DFT results

Compound & Space group & Case & Theory & Lowest zone-center optical phonon frequency (negative if imaginary) [1/cm] \\
\hline
BaTiTe3 & P3m1 & - & SevenNet-l3i5 (machine-learned potential) & 54.84 \\
TiCdCu2Te4 & I-42m, tetragonal & - & PET-OMat-S (machine-learned potential) & 41.16 \\
ZnCo3Ca2 & R-3m, rhombohedral & - & SevenNet-0 (machine-learned potential) & 32.59 \\
GaB3P2Sb2 & Amm2, orthorhombic & - & GGA-PBEsol & 43.22 \\
Hf3ZrC3N & Amm2 & - & PET-MAD-S 1.6 (machine-learned potential) & 106.6 \\
Na2FeC5N6H4O3 & Pnnm, orthorhombic & -2% isotropic strain within the (001) plane & r²SCAN & 17.59 \\
WTiPt2 & Cmmm & - & GGA-PBEsol & 93.80 \\
Zr2Mn2CSi2 & I4/mmm, tetragonal & - & GGA-PBEsol & 137.1 \\